First-principles data

Calculations on NbSn3Se8 in #164 with HSE06 (remark: doubtful: it includes the strain energy of another functional's geometry) yield a formation energy of -0.47 eV/atom.